Within HSEsol, CuCs$_{2}$SbBr$_{6}$ (Amm2) is found to have a computed band gap of 2.8 eV.